Computed values

Formula  Symmetry  Method  Remark  Energy of mixing from KAgZn3O4 and KAgZn3S4 in the Cm structure [meV/atom]
KAgZn3SO3  Cm  DFT-PBEsol  doubtful: the cell and its end members may not have kept one structure  34.73
KAgZn3S3O  Cm  DFT-PBEsol  doubtful: the cell and its end members may not have kept one structure  34.78